According to r²SCAN, tetragonal Al$_2$MoTi$_3$ (P4/mmm, tetragonal) (external pressure of 6 GPa) has a relative volume variation of -4.065 %.
According to r²SCAN, double perovskite TaLa$_2$LiO$_6$ (external pressure of 12 GPa) has a volume per atom of 11.7 Å³ per atom.
At the PET-OMAD-S (machine-learned potential) level, trigonal AlTi$_3$Zr$_3$Hf (P3m1, trigonal) shows a volume per atom of 19.3 Å³ per atom.
According to GGA-PBEsol, tetragonal ZrSrBaS$_4$ (I4mm, tetragonal) has a formation energy of -1.91 eV/atom.
According to AM05, rhombohedral HfBi$_2$SnO$_6$ (R3, rhombohedral) has a volume per atom of 15.6 Å³ per atom.
According to optB88-vdW, tetragonal TaF$_5$ (P4/n, tetragonal) (lattice parameters set to VF$_5$ values) (remark: doubtful) has a hole effective mass m$_h$* harmonically averaged over directions of 6.914 m_0.
At the vdW-DF2 level, monoclinic C$_4$H$_6$Te$_4$ (P2$_1$/c, monoclinic) shows a formation energy of 0.17 eV/atom.
At the HSE level, K2CP2 (I4/mmm) (remark: doubtful: it relaxed to a cell whose proportions differ from the given one's by over 8%) shows a theoretical min. direct gap of 2.390 eV.
According to HSEsol, tetragonal Co$_2$PdFe$_2$Mn (P4mm, tetragonal) has a theoretical bandgap energy of 0.00 eV.
According to TPSS, rhombohedral Pb$_3$BeTe$_3$S (R3m, rhombohedral) (lattice parameters set to BeHg$_3$Te$_3$S values) has an average DOS within approximately ±0.2 eV of the Fermi level of 0.317 states/eV per atom.
At the LAK level, HfWSi2C4 (P3m1) (P3m1 order with 30% unlike pairs) shows an average DOS within approximately ±0.4 eV of the Fermi level of 0.284 states/eV per atom.
According to rev-vdW-DF2, MnCr2O8 (P-3) (spins parallel) has a largest atomic spin magnetic moment of 2.502 μ_B.
At the PET-OMAD-S (machine-learned potential) level, monoclinic Ag$_7$Pt$_3$ (C2/m, monoclinic) shows a volume per atom of 16.0 Å³ per atom.
At the optPBE-vdW level, trigonal Pu$_2$O$_2$S (P$\bar{3}$m1, trigonal) shows a magnetization M of 2.00 μ_B/atom.
At the PBEsol+DMFT level, orthorhombic In$_3$Fe$_3$Mn$_2$ (Pmmm, orthorhombic) shows a maximum long-time d-shell magnetic moment in the paramagnetic phase of 3.396 μ_B and a largest instantaneous d-shell magnetic moment of 3.571 μ_B.
According to PET-OMat-S (machine-learned potential), ZrMoSi2C4 (P3m1) has a volume per atom of 12.5 Å³ per atom.
At the MACE-MPA-0 (machine-learned potential) level, rhombohedral SnIr (R$\bar{3}$m, rhombohedral) shows a θ$_D$ from the mean sound velocity of 205.0 K.
According to r2SCANh, triclinic CoCdMgAs$_2$O$_8$ (P1, triclinic) ((001) plane strained biaxially by +1.6%, remaining dimensions unchanged) has a largest atomic spin magnetic moment of 2.739 μ_B.
According to GGA-PBEsol, rhombohedral Sn$_3$La$_4$ (R$\bar{3}$, rhombohedral) (lattice parameters set to La$_4$Zn$_3$ values) has an average DOS within approximately ±0.4 eV of the Fermi level of 0.768 states/eV per atom, a Voigt–Reuss–Hill shear modulus of 30.90 GPa, a polycrystalline Young's modulus (Hill) of 83.42 GPa, a single-crystal elastic constant C11 of 156.0 GPa, a single-crystal elastic constant C12 of 73.59 GPa and a single-crystal elastic constant C13 of 57.32 GPa.
According to r2SCAN+rVV10, trigonal GeTeSe (P$\bar{3}$m1, trigonal) (lattice parameters set to PtTeSe values) has an average DOS within approximately ±0.4 eV of the Fermi level of 0.495 states/eV per atom.
According to MACE-MPA-0 (machine-learned potential), CsBaP (P4/nmm) has a lowest zone-center optical phonon frequency (negative if imaginary) of 44.10 cm⁻¹.
At the DFT-LDA level, CoAg (R-3m) (-0.8% biaxial strain in the (0001) plane) shows a volume per atom of 13.1 Å³ per atom.
At the r2SCAN+SOC level, tetragonal CsHI$_2$ (I4/mcm, tetragonal) (ε_[100] = -1%, uniaxial) shows a volume per atom of 42.8 Å³ per atom.
According to PET-OMat-S (machine-learned potential), tetragonal Ni$_2$PtCoFe$_2$ (P4mm, tetragonal) (remark: without LO-TO splitting) has a highest optical phonon frequency at Γ of 267 cm⁻¹.